Calculated properties

DFT-PBEsol predicts that the (100) surface plane of tetragonal LaFeGe₃ (No. 107) (4.3 Å film) has a net magnetization of 0.5 μB/atom.

r²SCAN+SOC predicts that the (110) surface plane of monoclinic BaZnP (No. 12) (11.7 Å film) has a CBM depth below vacuum of 2.3 eV.

DFT-HSE06 gives InGa5Al4P6Sb4 (C2) a calculated density of 4.283 g cm⁻³, an average nearest-neighbor distance of 2.476 Å, a lattice constant a of 5.782 Å, a cell parameter along the b axis of 28.86 Å, a cell parameter along the c axis of 5.782 Å and a cell angle beta (conventional cell) of 90.02 °.

HISS+SOC predicts that the neutral Se vacancy (V_Se) in a sheet of PtPdTe₃Se (24-atom cell) has a density of electronic states g(E) within roughly 0.4 eV on either side of the Fermi level of 0.276 states/eV per atom.

DFT-r2SCAN predicts that NbIr2Rh (P4/mmm) has a density of electronic states g(E) within roughly 0.4 eV on either side of the Fermi level of 0.430 states/eV per atom.

r²SCAN+rVV10 gives Ti3Ni2AgAl15 (Cm) an atomic volume of 15 Å³ per atom.

DFT (LDA) gives orthorhombic HfIrSn (No. 62) a density of electronic states g(E) within roughly 0.4 eV on either side of the Fermi level of 0.475 states/eV per atom.

DFT-r2SCAN gives a N substitutional on S (N_S) (next to 1 Cu and 3 Ti) in rhombohedral Cu₂Ti₃CrS₈ (No. 166) (1 in 16) (remark: not the ground state) a density of electronic states g(E) within roughly 0.4 eV on either side of the Fermi level of 0.276 states/eV per atom and a maximum atom-resolved spin moment of 2.792 μ_B.

r²SCAN+SOC gives HfTi2C2N (I4mm) a density of electronic states g(E) within roughly 0.4 eV on either side of the Fermi level of 0.246 states/eV per atom.

OFR2 predicts that V2AlN (R-3m) has a density of electronic states g(E) within roughly 0.2 eV on either side of the Fermi level of 1.028 states/eV per atom and a ⟨v_F⟩ of 2.394 10⁵ m/s.

DFT-r2SCAN predicts that a neutral Hg vacancy (site 4 of 4) in Hg2Zn2SeTe3 (Pm) (32-atom cell, from the pure elements) (remark: doubtful) has a formation energy E_f of 1.2 eV.

MACE-MPA-0 (machine-learned potential) predicts that tetragonal LaRhNiAl₂ (No. 129) has a heat of formation of -0.7 eV/atom.

DFT-HSE06 predicts that the neutral Al vacancy (V_Al) (next to 5 Al, 1 Cu and 4 Pt) in tetragonal Pt₂CuAl₃ (No. 115) (24-atom cell) has a density of electronic states g(E) within roughly 0.4 eV on either side of the Fermi level of 0.322 states/eV per atom.

HISS predicts that trigonal NbWSi₂C₄ (No. 156) has a density of electronic states g(E) within roughly 0.2 eV on either side of the Fermi level of 0.236 states/eV per atom.

DFT-r2SCAN gives the neutral In vacancy (V_In) in antiperovskite La₃InN (No. 221) (40-atom cell) a density of electronic states g(E) within roughly 0.4 eV on either side of the Fermi level of 0.645 states/eV per atom.

PBEsol+DMFT gives trigonal Ti₆NO₂ (No. 162) a largest local d moment surviving at long times in the paramagnet of 0.112 μ_B and a max. d-shell μ_inst of 1.580 μ_B.

mBEEF gives the (100) surface of CeFe2P2 (I4/mmm) (7.6 Å film) a work function φ of 4.2 eV.

DFT-HSE06 gives the neutral Te vacancy (V_Te) in trigonal Mo₂SSe₂Te (No. 156) (24-atom cell, from the pure elements) (remark: doubtful: it includes the strain energy of another functional's geometry) a formation energy E_f of 2.1 eV.

HISS gives triclinic Pd₈Al₇Ir (No. 1) (middle pair) a density of electronic states g(E) within roughly 0.4 eV on either side of the Fermi level of 0.290 states/eV per atom.

DFT-r2SCAN gives Ta5W6Mo (Immm) a lattice constant a of 4.551 Å, a cell parameter along the b axis of 6.428 Å, a cell parameter along the c axis of 13.62 Å, a calculated density of 17.54 g cm⁻³, an average nearest-neighbor distance of 2.768 Å and a shortest interatomic distance of 2.756 Å.

r²SCAN+SOC gives the (101) surface plane of tetragonal Ca₂Ag (No. 140) (12.2 Å film) (remark: doubtful: it includes the strain energy of another functional's geometry) a surface energy σ of 0.6 J m⁻².

EAM (force field) predicts that Pt3Ti2NiAl9 (R3) has an atomic volume of 18 Å³ per atom.

DFT-PBEsol gives the (100) surface plane of tetragonal MgNi₂Si₂ (No. 139) (11.4 Å film) a work function φ of 4.6 eV.

DFT-r2SCAN gives the (101̄1) surface plane of rhombohedral Pd₂Sn₄Sb (No. 166) (7.7 Å film) a work function φ of 4.3 eV.

SevenNet-0 (machine-learned potential) predicts that cubic NaReF₆ (No. 225) has a polycrystalline P-wave velocity of 3.307 km/s, a v_t (polycrystal) of 1.624 km/s and a θ_D^el of 202.6 K.

DFT-r2SCAN gives P2-type sodium cobalt oxide a calculated bandgap energy of 1.7 eV.

DFT-PBEsol gives Zn substituting for Ni in Ni3C (R-3c) (1 in 24) a substitutional energy of 0.6 eV.

DFT-HSE06 gives the (110) surface plane of monoclinic Cu₂HfSe₃ (No. 12) (3.7 Å film) a calculated bandgap energy of 2.1 eV.

DFT-PBEsol gives triclinic FrAgSnCl₅F (No. 1) a v_t (polycrystal) of 1.041 km/s and a θ_D^el of 110.7 K.

HISS predicts that orthorhombic dicalcium cuprate (Ca₂CuO₃) (No. 71) has a density of electronic states g(E) within roughly 0.4 eV on either side of the Fermi level of 0.094 states/eV per atom.

DFT-PBEsol predicts that the neutral Cd vacancy (V_Cd) in orthorhombic Cd₂HgZnSe₄ (No. 38) (32-atom cell) has a calculated max. energy gap near E_F of 0.303 eV and a calculated energy gap between occupied and unoccupied states of 0.000 eV.

DFT-r2SCAN predicts that the (100) surface plane of orthorhombic Ba₂MgP₂ (No. 36) (6.6 Å film) has a CBM depth below vacuum of 2.8 eV.